Computed values

FrHPo (No. 38), (010) slab, 12.5 Å slab | r2SCAN | vacuum work function 2.96 eV
Pd4NiCuSn2 (No. 47) | rVV10 (remark: doubtful: it includes the strain energy of another functional's geometry) | formation energy -0.29 eV atom⁻¹
Rh5Cu (No. 123), (110) slab, 7.6 Å slab | LDA (remark: doubtful: it includes the strain energy of another functional's geometry) | specific surface energy 2.90 J/m2
MnMoP2 (No. 194), (11-20) slab, 6.4 Å slab | PBEsol | vacuum work function 4.71 eV
Ba3LaSn2O9 (No. 164), neutral La-on-Ba antisite defect (La_{Ba}) (site 2 of 2), pure-element reservoirs, 30-atom supercell | r2SCAN | defect formation energy -2.54 eV
CsSnFBr2 (P21/m), (010) surface, 10.9 Å film | PBEsol | ionisation energy 5.08 eV
Ti5ZnGa2 (No. 12) | HSE06 | average DOS within approximately ±0.4 eV of the Fermi level 0.657 states/eV per atom
MgZrRuRh (F-43m), (110) surface, 8.9 Å film | HSE06 (remark: doubtful: it includes the strain energy of another functional's geometry) | specific surface energy 2.05 J/m2
In3As2Sb (No. 36), (010) slab, 11.4 Å slab | r2SCAN | calculated E_gap 0.81 eV
barium indate (No. 25), neutral H in an interstitial position (H_{i}), pure-element reservoirs, 36-atom supercell | SevenNet-l3i5 (machine-learned potential) | defect formation energy -0.78 eV
thallium cobalt trichloride (No. 194), neutral O in an interstitial position (O_{i}), 30-site supercell | HSE06 (remark: doubtful: the cells may be in different spin or electronic states, so their differences needn't come from the stated change) | calculated max. energy gap near E_F 3.605 eV | calculated ε(lowest unoccupied) − ε(highest occupied) 3.605 eV
iron vanadate (No. 74), neutral vacancy on the Fe sublattice (v_{Fe}), 24-site supercell | r2SCAN | calculated max. energy gap near E_F 0.779 eV | calculated ε(lowest unoccupied) − ε(highest occupied) 0.779 eV; vs measured: undoped FeVO4 (phase I, P-1): band gap 2.1 eV
Sc3NiGa2Al3 (No. 157), Cd-for-Ga substitution (Cd_{Ga}), substituted fraction x = 1/6 | r2SCAN | cell parameter a 6.666 Å | c-axis lattice parameter 4.036 Å | average bond length at the dopant site (9 nearest neighbors) 2.820 Å | change in average atomic volume 1.506 %
Co2PtNi8 (No. 12), (100) slab, 12.3 Å slab | r2SCAN | vacuum work function 4.52 eV
Ba2Au4Ga3Sn (No. 21), Ni-for-Au substitution (Ni_{Au}) (site 2 of 3), substituted fraction x = 1/12 | PET-OMat-S (machine-learned potential) | substitution energy E_sub 0.64 eV
Ba3Al2Sn2 (No. 71) | HSE06 (remark: doubtful: it includes the strain energy of another functional's geometry) | formation energy -0.60 eV atom⁻¹